Computed values

B2V3 in P4/mbm, tetragonal / r2SCAN meta-GGA / formation enthalpy: -0.8 eV per atom; vs lab value: formation enthalpy -72.6 kcal/mol, or -0.63 eV/atom (298 K)
Cl6LiNa2Rh in R3, rhombohedral, neutral Na vacancy defect (Vac_Na) (site 1 of 2), pure-element reservoirs, 30-atom supercell / r2SCAN meta-GGA / energy of formation: 4.4 eV
Y3Zn2Si4 in C2/m / PET-OMat-S (machine-learned potential) / lowest optical-branch frequency at the BZ center (negative for an imaginary mode): 82.00 cm⁻¹
LiN4NbSc2 in Fmm2, orthorhombic / RS-DDH / theoretical maximum bandgap in the neighbourhood of the Fermi energy: 1.472 eV / theoretical HOMO-LUMO gap: 1.472 eV
MoS8VW2 in Imm2, orthorhombic / GFN1-xTB (tight binding) (remark: doubtful: it relaxed to a cell whose proportions differ from the given one's by over 8%) / density of states within about 0.4 eV of the Fermi energy: 0.476 states/eV per atom
NiPd3 in C2/m, monoclinic, substitutional Pt impurity at the Pd site (Pt_Pd) (site 1 of 3), 1 out of 24 / DFT (PBEsol) / density of states within about 0.4 eV of the Fermi energy: 1.546 states/eV per atom / DOS spin polarization near EF: -39.55 % / net spin magnetic moment per cell: 13.29 Bohr magnetons / maximum site-projected spin moment: 0.853 Bohr magnetons
La2N2Ni in Fmmm, orthorhombic / DFT (PBEsol) / cell volume per atom: 16 Å³ per atom
Co2CuGe2 in P2/c, monoclinic, substitutional In impurity at the Ge site (In_Ge) (9-fold site), 1 out of 12 / r2SCAN meta-GGA / energy of substitution: 0.6 eV
VPd3Au12 in P4/mmm, neutral V-on-Au antisite (site 2 of 5), 32-atom cell / DFT (PBEsol) (remark: doubtful: the average over energy may be far from the value at the Fermi level itself, and can even change the other way) / density of states within about 0.4 eV of the Fermi energy: 0.621 states/eV per atom
CoGaLiTa in F-43m, cubic / WC (remark: doubtful: it includes the strain energy of another functional's geometry) / formation enthalpy: -0.3 eV per atom
Au2Pd5Te in I4/mmm, tetragonal / DFT (PBEsol) / cell volume per atom: 16 Å³ per atom
CdI2, substitutional Hg impurity at the Cd site (Hg_Cd) in a sheet, 1 out of 12 / r2SCAN meta-GGA / lattice constant a: 4.291 Å / thickness between the outermost atoms: 3.446 Å / average bond length at the dopant site (6 nearest neighbors): 3.040 Å / relative change in area per atom: 0.146 %
Y2FeC4 in Ibam, neutral C vacancy (7-fold site), 28-atom cell / DFT (PBEsol) / average outward relaxation of the first-neighbor shell around the defect: -1.293 Å / maximum displacement of a host atom from its unrelaxed position: 1.295 Å
Co4NiPd(010) surface in Amm2, orthorhombic, film 7.6 angstroms in thickness / r2SCAN meta-GGA / surface energy σ: 2.1 J m-2
NbCoCuIn in F-43m, (110) surface, 4.3 Å film / MACE-MPA-0 (machine-learned potential) / surface energy σ: 1.2 J m-2
CeHRuSi in P4/nmm, tetragonal, neutral Si vacancy defect (Vac_Si), supercell size: 32 atoms / DFT (PBEsol) / density of states within about 0.4 eV of the Fermi energy: 1.992 states/eV per atom / DOS spin polarization near EF: 14.45 % / net spin magnetic moment per cell: 1.598 Bohr magnetons / maximum site-projected spin moment: 0.296 Bohr magnetons